Calculated properties

Task: estimate the RPBE result for an isolated Cu adatom on Ta(110) under 1.5% biaxial tensile strain (remark: the same calculation in r2SCAN+rVV10 missed its lab check on metal adatoms).
Answer: adsorption energy from the free atom (negative if bound) -3.265 eV

Task: estimate the r2SCAN+rVV10 result for a single W adatom on Cu(100) with Al in a quarter of its top layer (remark: this method missed its lab check on metal adatoms; the adatom is metastable, as it's lower once it enters or rearranges the surface; functionals disagree on its spin; the added element's arrangement is assumed).
Answer: adsorption energy from the free atom (negative if bound) -3.549 eV

Q: What does r2SCAN+rVV10 give for a single Ru adatom on Mo(110) with In in a quarter of its top layer (remark: this method missed its lab check on metal adatoms; the added element's arrangement is assumed)?
A: The adsorption energy from the free atom (negative if bound) is -5.743 eV.

Task: estimate the r2SCAN+rVV10 result for a W self-adatom on W(110) with 25 at.% Al in the outermost layer (remark: this method missed its lab check on metal adatoms; the added element's arrangement is assumed).
Answer: adsorption energy from the free atom (negative if bound) -6.543 eV

Task: estimate the r2SCAN+rVV10 result for a Co self-adatom on Co(0001) with 25 at.% Al in the outermost layer (remark: this method missed its lab check on metal adatoms; the added element's arrangement is assumed).
Answer: adsorption energy from the free atom (negative if bound) -3.866 eV

Task: estimate the r2SCAN+rVV10 result for an adsorbed Mo monomer on a pseudomorphic Rh double layer on Ru(0001) (remark: this method missed its lab check on metal adatoms; the slab's magnetism may be an artefact; the added element's arrangement is assumed).
Answer: adsorption energy from the free atom (negative if bound) -4.971 eV

Q: What does GGA-PBEsol give for a single W adatom on bare InP(110) (remark: the same calculation in r2SCAN+rVV10 missed its lab check on metal adatoms; the adatom is metastable, as it's lower once it enters or rearranges the surface; it lies within the top layers, so is no ordinary adatom)?
A: The adsorption energy from the free atom (negative if bound) is -5.275 eV.

Q: What does GGA-PBEsol give for a single Zn adatom on Si(111), with one CH3 on each top Si atom (remark: the same calculation in r2SCAN+rVV10 missed its lab check on metal adatoms)?
A: The adsorption energy from the free atom (negative if bound) is -0.041 eV.

Task: estimate the rev-vdW-DF2 result for a single Si adatom on θ-TaN(0001), with a full layer of NH in the places of the next N (remark: not checked against measurements; an idealized termination).
Answer: adsorption energy from the free atom (negative if bound) -4.528 eV

Q: What does RPBE give for a single Ti adatom on TiN(111), with a full layer of O in the places of the next N (remark: the same calculation in r2SCAN+rVV10 missed its lab check on metal adatoms; an idealized termination)?
A: The adsorption energy from the free atom (negative if bound) is -5.132 eV.